wurtzite Al0.75Sc0.25N with Zr on 6.25% of the cation sites and compensating vacancies on 2.08% of the cation sites ((0001) film at +2% biaxial strain, one quasi-random Al32Sc12Zr3N48 cell, single domain) was studied in r2SCAN (remark: not checked against measurements), where its piezoelectric stress coefficient e31 equals -0.57 C/m2, its piezoelectric stress coefficient e15 equals -0.08 C/m2 and its effective thin-film piezoelectric coefficient e31,f equals -2.70 C/m2. Within HSE06, the V_Si–H_i center in zincblende SiGe (chemically ordered alloy, most stable configuration at every charge state) (remark: not checked against measurements) is found to have a lowest principal value of the force dipole tensor at defect charge q = +1, Fermi level at the top of the valence band (positive when it dilates the crystal) of -5.8 eV, an intermediate principal component of the defect elastic dipole in charge state +1, Fermi energy at the valence-band maximum, positive for a defect that expands the host of -5.8 eV and a P_max(q = +1, E_F = E_VBM), largest eigenvalue of the elastic dipole tensor (positive = expansion) of 8.0 eV. Within CCSD(T)//ωB97X-D3(BJ), the gas-phase ion-pair formation e⁻ + Ru(acac) → Ru⁺ + acac⁻ + e⁻ (acac: acetylacetonato) (remark: not checked against measurements; a ground state's spin is unsure; an atom's spin-orbit lowering may be too small) is found to have a thermochemical reaction threshold ΔE(0 K) of 7.78 eV. A Cl_i center in α-quartz GeO2 (P3121, trigonal) was studied in HSE06 (remark: this charge state isn't settled), where its nearest-neighbour Cl–O distance, charge state +3 equals 1.56 Å, its nearest-neighbour Cl–O distance, charge state +1 equals 1.89 Å and its nearest-neighbour Cl–Ge distance, charge state -1 equals 2.32 Å. Within RPBE//r2SCAN+rVV10, the reaction SiH4(g) + Cl* → H* + SiH3Cl(g) (exchange with a surface group; the two bonds swap partners) at a surface Si atom on Cl-covered Si(001)-2×1, with one P atom just under the site (2.36 nm² cell) (remark: not checked against measurements) is found to have an activation energy with respect to the adsorbed reactant of 1.92 eV, a relative energy of the transition state (zero = separated reactants) of 2.00 eV and a reverse activation barrier measured from the adsorbed final state of 1.05 eV. an O vacancy with added N near the interface of amorphous Al2O3 on amorphous InGa3Zn2O8 (0.7 Å into the amorphous Al2O3 from interface 1) was studied in r2SCAN (remark: one site in one model; includes a wider rearrangement of the stack; not checked against measurements), where its binding energy of N relative to a free N atom (positive if bound), charge state +1 before and after binding equals 4.72 eV. the gas-phase reaction BCl2(OiPr) → BHCl2 + Me2CO was studied in PBE0-D3(BJ), where its size of the imaginary frequency along the reaction coordinate at the transition state equals 189 cm^-1, its TS C-H bond distance (cleaving bond) equals 2.090 Å, its TS B-O bond distance (cleaving bond) equals 1.612 Å and its d_TS(B-H), forming bond equals 1.222 Å. the aqueous cleavage of the B-O bond of B(OH)2-OPO(OH)2 (a cluster model of borophosphosilicate glass) by HF (extra explicit waters: 3, etchant: 1 M, mechanism: associative) was studied in LC-ωPBE-D3(BJ)/SMD//B3LYP-D4 (remark: this method missed its lab check), where its ΔG of the reactant complex vs. separated reactants (25 °C) equals -3.9 kJ/mol, its activation free energy ΔG‡ from the isolated reactants to TS1 at 25 °C (H transfer with formation of the B-F bond) equals 25.6 kJ/mol, its Gibbs energy of the addition intermediate at 25 °C measured from the isolated reactants equals -18.3 kJ/mol, its ΔG‡(TS2) with respect to the separated reactants for B–O bond scission at 25 °C equals 6.2 kJ/mol and its Gibbs free energy of the product complex relative to the separated reactants at 25 °C equals -12.9 kJ/mol. Within PBE0-D3(BJ), the gas-phase reaction CrO2(NEt2)2 → CrO2(NEt2) + NEt2 is found to have a r(Cr-N), leaving ligand, reactant geometry of 1.798 Å, a total WMBO to the leaving ligand of 0.93, a relaxed stretching force constant of the bond being broken of 379 N/m, a net Bader charge on the leaving group in the reactant of -0.27 e and an electronic dissociation energy with fragments kept at their geometries in the reactant of 277 kJ/mol. Within HSE06, Cl at an interstitial site in amorphous Ga-Zn oxide (Ga:Zn = 1:2 at. ratio) (vs. ½Cl2, Fermi level set to the CB edge, relaxed site structure for q = -1: twofold-coordinated chloride, r(Cl–Ga) = 2.44 Å and r(Cl–Zn) = 2.77 Å) (remark: a learned potential made the glass; not checked against measurements; one site in one model) is found to have an E^f (q = -1) of -1.35 eV. The reaction [C5H4N]* + Hf(OtBu)4 → OtBu* + [C5H4N]Hf(OtBu)3* (Hf(OtBu)4 = tetrakis(tert-butoxo)hafnium) at a full inhibitor layer of pyridine (bound by pyridine → C5H4N* + ½ H2; 4.7 per nm²), less one molecule per cell, on bare Cu(111) (1.48 nm² cell) was studied in r2SCAN+rVV10 (remark: not checked against measurements; a surface atom is drawn up, over an unknown barrier; from a constrained structure, not a true saddle), where its ΔE_TS (vs. separated reactants) equals 2.35 eV and its energy barrier with respect to the adsorbed state equals 3.32 eV. Within HSE06 on r2SCAN geometries, an In atom (bonded to 4 O; 3.08 Å from the defect) at an O vacancy holding two H (charge +2; as one H on metal and a hydroxyl; the missing O was bonded to 1 In, 1 Ga and 2 Zn; nearest metals Ga at 1.8 Å, Zn at 2.1 Å, In at 2.5 Å, Zn at 2.9 Å and Zn at 3.5 Å) in amorphous indium gallium zinc oxide with an atomic ratio of In:Ga:Zn = 4:2:3 (remark: such values missed their lab check, which had only other elements; a learned potential made the glass) is found to have a C_Q (e²qQ/h) of ¹¹⁵In of 378 MHz. MoF5* on Si-terminated Mo5Si3(110) was studied in rev-vdW-DF2 (remark: some starts fell apart, so it may be short-lived), where its shortest adsorbate-surface Mo-Mo bond length equals 2.39 Å, its minimum bond length from adsorbed-species molybdenum to surface silicon equals 2.99 Å, its minimum bond length from adsorbed-species fluorine to surface molybdenum equals 2.15 Å, its minimum bond length from adsorbed-species fluorine to surface silicon equals 1.72 Å and its d_max(Mo-F) within the adsorbate equals 2.29 Å. A Zn atom (neighbours O at 2.00, 2.02, 2.03, 2.10 and 2.29 Å; H at 1.79 Å; nearest metal Ga at 2.87 Å; 1.79 Å from the defect) at interstitial H (charge 0; as H on metal; nearest metals Zn at 1.8 Å, Ga at 2.8 Å, Zn at 2.9 Å, Zn at 3.0 Å and Zn at 3.2 Å) in amorphous indium gallium zinc oxide with an atomic ratio of In:Ga:Zn = 1:3:6 was studied in r2SCAN (remark: a learned potential made the glass; the structure isn't a minimum in HSE06; this form is never the stable one in HSE06), where its s-like net spin within the atom's PAW radius equals -0.003 electrons, its p spin population ρ_p inside the atom's PAW sphere equals 0.017 electrons and its d component of the site-projected spin magnetisation (PAW sphere) equals 0.071 electrons. A Zn atom (bonded to 5 O at 1.93 to 2.18 Å) in amorphous indium gallium zinc oxide with an atomic ratio of In:Ga:Zn = 3:2:1 (defect-free quenched configuration #2) was studied in r2SCAN (remark: such values missed their lab check; a learned potential made the glass), where its nuclear quadrupole coupling constant C_Q of ⁶⁷Zn equals 25.7 MHz and its asymmetry parameter η of the electric field gradient tensor equals 0.77. the gas-phase dissociative ionization e⁻ + W(NtBu)(NMe2) → W(NMe2)⁺ + NtBu + 2 e⁻ was studied in B2GP-PLYP-D3(BJ)//ωB97X-D3(BJ) (remark: not checked against measurements; a ground state's spin is unsure), where its thermochemical reaction threshold ΔE(0 K) equals 11.97 eV. gaseous MoO(OEt) (name: ethoxooxomolybdenum) was studied in ωB97M-V//ωB97X-D3(BJ), where its Mo 5s contribution to the orbital from which the electron is removed in vertical ionisation equals 49 %, its Mo 4d contribution to the orbital from which the electron is removed in vertical ionisation equals 29 %, its O 2p contribution to the orbital from which the electron is removed in vertical ionisation equals 15 %, its portion of the vertically ionised orbital falling outside the shells occupied in the free atoms equals 7 % and its r_rms of the orbital vacated on vertical ionisation equals 1.7 Å. Within r2SCAN+rVV10//rev-vdW-DF2, the reaction 6 Al(C2H5)3(g) + 1/2 [ScCl3]2(g) → Al3Sc(s) + 3 Al(C2H5)2Cl(g) + 12 C2H4(g) + 6 H2(g) (remark: this method missed its lab check, putting depositions too far uphill) is found to have an electronic reaction energy ΔE_r of 11.77 eV, a Gibbs reaction energy at 200 °C, all gases at 1 bar each of 1.27 eV, a Gibbs reaction energy at 300 °C, all gases at 1 bar each of -0.57 eV and a Gibbs reaction energy at 400 °C, all gases at 1 bar each of -2.39 eV. the aqueous conversion of [FeCl3(H2O)3] (distorted octahedral, sextet) to [FeCl3(H2O)] (tetrahedral, sextet) (balanced with H2O(l)) was studied in PBE0-D3(BJ)/SMD//B3LYP-D4 with no outer waters (remark: not checked against measurements), where its standard Gibbs energy difference (products − reactants) at 25 °C equals 1.0 kJ/mol. A Re_Mg center in Al2MgO4 spinel was studied in HSE06 (remark: this charge state isn't settled), where its nearest-neighbour Re–O distance, charge state +5 equals 1.72 Å, its magnitude of the Re displacement from its lattice site for defect charge +5 equals 0.40 Å, its nearest-neighbour Re–O distance, charge state +4 equals 1.73 Å, its magnitude of the Re displacement from its lattice site for defect charge +4 equals 0.40 Å, its nearest-neighbour Re–O distance, charge state +3 equals 1.83 Å and its magnitude of the Re displacement from its lattice site for defect charge +3 equals 0.01 Å. Within r2SCAN, polar orthorhombic (Pca21) ZrO2 with Ba on 3.12% of the cation sites and compensating vacancies on 1.56% of the O sites (ε = +1% (biaxial), (001) film, Zr31BaO63 SQS supercell, uniform P reversal, spacer and polar layers trading places) (remark: not checked against measurements) is found to have a ΔE_sw (switching barrier) of 28.7 meV per formula unit, an energy of the switched state referenced to the as-built state, dopants staying on the same sites of 21.4 meV per formula unit and a P_sp (half the switching charge along c) of 42.4 μC cm⁻². Within r2SCAN, Ru (P63/mmc, hexagonal) (uniaxial tension along [0001] superimposed on a constant hydrostatic pressure of 8 GPa, other stress components relaxed, stress and strain relative to the hydrostatic state) is found to have a min. phonon freq. (5% tensile strain, small-supercell q-points, excl. Γ acoustic modes, imaginary if < 0) of 3.27 THz and a min. phonon freq. (7.5% tensile strain, small-supercell q-points, excl. Γ acoustic modes, imaginary if < 0) of 1.25 THz. Within r2SCAN+rVV10//rev-vdW-DF2, NH3* on Si-terminated NbSi2(10-12) (remark: the same calculation in rev-vdW-DF2 missed its lab check on binding energies) is found to have a harmonic ΔG_ads at 200 °C, 10 Pa of 0.21 eV, a harmonic ΔG_ads at 300 °C, 10 Pa of 0.43 eV and a harmonic ΔG_ads at 400 °C, 10 Pa of 0.66 eV. Within r2SCAN+rVV10, one NH3 molecule in FSG (SiOF) with 7 at.% F (modeled as Si36F8O68) (static geometry at the minimum-energy site of one simulation cell, centre 2.38 Å from the closest atom of the guest-free glass, closest contact N···Si = 1.99 Å) (remark: the glass is a bond-switching model) is found to have a highest harmonic eigenfrequency of the guest with the glass immobilised of 3540 cm^-1, a harmonic wavenumber ν̃ of the 2nd highest guest mode in a rigid glass matrix of 3530 cm^-1, a 3rd highest harmonic frequency of the guest (host atoms fixed) of 3420 cm^-1, a 4th highest harmonic eigenfrequency of the guest with the glass immobilised of 1640 cm^-1, a 5th highest harmonic eigenfrequency of the guest with the glass immobilised of 1620 cm^-1 and a 6th highest harmonic eigenfrequency of the guest with the glass immobilised of 1300 cm^-1. the surface reaction Rh(PF3)3_ads → Rh(PF3)2_ads + PF3_ads over Rh(111) was studied in r2SCAN+rVV10//rev-vdW-DF2 (remark: the same calculation in rev-vdW-DF2 missed its lab check; a bond is so stretched that an adsorbate may be little more than its pieces; the path may not begin at the reactant's pose; no saddle, as the path falls straight to the products; the slab's lower magnetic state isn't used), where its barrier along the proposed path, relative to the adsorbed reactant equals 0.13 eV. The reaction Ru(cymene)(chd·H)* + H2 → RuH(cymene)* + chd·H2 on methylated amorphous SiO2 (a model of SiOCH), with 2.8 Si-CH3 and 1.4 OH per nm², carrying the product of O-H* + Ru(cymene)(chd) → O-Ru(cymene)(chd·H)* (1.45 nm² cell, gas at 10 Pa) was studied in transition-state theory on r2SCAN+rVV10 (remark: not checked against measurements; a higher saddle may lie on the way; a lower path may exist; one patch of a glass that a learned potential made; the slab may have a lower form), where its E_a(from adsorbed state, 250 °C) in the Arrhenius rate law equals 0.69 eV, its log10 A (s⁻¹), reaction from the adsorbed state, 250 °C equals 11.6, its base-10 logarithm of the unimolecular rate constant from the adsorbed state in s⁻¹ at 250 °C equals 4.9, its log10(k_rev/s⁻¹) at 250 °C equals 7.5 and its log10 of the reaction probability per impingement at T = 250 °C equals -8.1. Within PBE0-D3(BJ) on r2SCAN+rVV10 geometries, one He atom in methylated silica glass (SiCOH) with three Si atoms per methyl group (simulation cell Si30C10O55H30) (remark: not checked against measurements; the glass is a bond-switching model; in some cells the top is approximate, as no saddle converged, or what the saddle joins is unconfirmed) is found to have an energy barrier for permeation from the gas phase to the highest saddle point on the most favourable path through the glass, median across 5 simulation cells of 0.11 eV and an energy barrier for diffusion along the easiest path through the glass (highest point minus lowest-energy site, median of 5 supercells) of 0.16 eV. Within r2SCAN+rVV10 on rescaled rev-vdW-DF2 geometries, outward diffusion of H at the Pt(111) surface (the most weakly bound atom of an adsorbed layer of 14.8 H atoms/nm² (7 per cell), with the others left on the surface, from its most stable site 2.15 to 4.3 Å deep to that up to 2.15 Å deep) (remark: not checked against measurements) is found to have an overall classical barrier height (ZPE excluded) of 0.08 eV. Within ωB97M-V/SMD//B3LYP-D4, the aqueous cleavage of the Ga-As bond of Ga(OH)2(H2O)-AsH2 (a cluster model of GaAs) by water (no further explicit waters, etchant at 1 mol/L, hydrolysis) (remark: this method missed its lab check; the change with temperature is unreliable; the metal has fewer neighbors than in many solids, so may react far more easily than its film; the metal may hold too few waters; ωB97M-V's barriers on metals are below measured ones) is found to have a ΔG‡ at 80 °C (maximum rise in G from the reactants or any prior minimum) of 104.1 kJ/mol, a log10 of the Eyring rate constant per bond (s⁻¹) in pure water at 80 °C of -2.5, a ΔG‡ at 160 °C (maximum rise in G from the reactants or any prior minimum) of 112.7 kJ/mol and a log10 of the Eyring rate constant per bond (s⁻¹) in pure water at 160 °C of -0.6. Within ωB97M(2)//PBE0-D3(BJ), the gas-phase reaction [LuBr3]2 → 2 LuBr3 (remark: not checked against measurements) is found to have an enthalpy change of dissociation at 298 K of 220.0 kJ/mol. Within r2SCAN, W on Zr's site in rock-salt ZrN (Fm-3m) (remark: not checked against measurements) is found to have an isotropic elastic dipole (positive for lattice expansion) of -7.2 eV. Within r2SCAN with semicore states, a Ga atom (bonded to 4 O at 1.79 to 1.90 Å) in amorphous indium gallium zinc oxide with an atomic ratio of In:Ga:Zn = 5:1:6 (defect-free quenched configuration #2) (remark: such values missed their lab check; a learned potential made the glass) is found to have a ⁷¹Ga QCC (C_Q) of 20.5 MHz.